AlAsO<sub>3</sub> (space group R-3); HSE06+D3; share of the volume's shrinking that falls along the least compressible direction 6.7 %; shear modulus of the softest plane and direction 8.7 GPa